cobalt aluminum boride Co10AlB3 in No. 225 | r²SCAN | magnetisation 1.06 T | spin polarisation at Fermi level -68 %
ZnB2C8N8 in No. 164 | r2SCAN+rVV10 | electrons per atom (filled shells, Zn 3d) 10 | band centre from the valence band top (filled shells, Zn 3d) -2.78 eV | electrons per atom (filled shells, B 2p) 2.3 | band centre from the valence band top (filled shells, B 2p) -5.03 eV | electrons per atom (filled shells, C 2p) 2.5 | band centre from the valence band top (filled shells, C 2p) -2.35 eV
DyCu4Al8 in I4/mmm | r²SCAN | mean Bader charge (Dy) 1.35 e | mean Bader charge (Cu) -1.50 e | mean Bader charge (Al) 0.58 e
Pd2Pt4Au in C2/m | r²SCAN | nearest neighbours (Pt–Pt) 2.75 Å | nearest neighbours (Pd–Pt) 2.78 Å | nearest neighbours (Pd–Au) 2.79 Å
lanthanum titanium boride LaTiB4 in No. 191 | r²SCAN | interband ε2 (3 eV) 13 | interband ε2 (5 eV) 9.3
Ti-V-W compound Ti2V3W2 in No. 166 | r²SCAN | elastic constant (C11) 283 GPa | elastic constant (C12) 136 GPa | elastic constant (C13) 122 GPa | elastic constant (C33) 259 GPa | elastic constant (C44) 69.5 GPa | elastic constant (C14) 1.4 GPa
lanthanum titanium antimonide La3TiSb5 in No. 193 | r2SCAN+rVV10 | quadrupole coupling size (Ti) 21.8 MHz | highest NQR line (Ti) 4.68 MHz
GdOS in No. 64 | r²SCAN | net magnetic moment 0.00 μB/atom
Sc-Ti-Ru compound ScTiRu2 in No. 123 | r²SCAN | resistivity times mean free path along worst axis 11.8 ×10⁻¹⁶ Ω m²
6H-B phase of Ba3NiSb2O9 | r2SCAN+U | electron mass (in the ab plane) 0.30 m_e | electron mass (along c) 0.54 m_e
La-Zr-Zn compound La2Zr3Zn2 in No. 160 | r²SCAN | colour CIELAB (L*) 82 | colour CIELAB (a*) 0.00 | colour CIELAB (b*) 0.00 | colour CIELAB (C*) 0.00
calcium nickel oxide CaNi2O4 in No. 13 | r2SCAN+U | electrons per atom (filled shells, Ni 3d) 8.1 | band centre from the valence band top (filled shells, Ni 3d) -3.57 eV | electrons per atom (filled shells, O 2p) 5.1 | band centre from the valence band top (filled shells, O 2p) -3.26 eV
Cs2LiAcCl6 in Fm-3m | r2SCAN+rVV10 | distance to the next valence band 0.00 eV
CsPBr3 in No. 2 | r2SCAN+SOC | valence spin splitting 0.00 meV | valence spin splitting coefficient α 0.00 eV Å | conduction spin splitting 0.00 meV | conduction spin splitting coefficient α 0.00 eV Å
V4Mo3Pt in P4/mmm | r²SCAN | elastic constant (C11) 364 GPa | elastic constant (C12) 209 GPa | elastic constant (C13) 159 GPa | elastic constant (C33) 412 GPa | elastic constant (C44) 72.6 GPa | elastic constant (C66) 139 GPa
VOF in No. 40 | r2SCAN+U | mean electron effective mass 4.30 m_e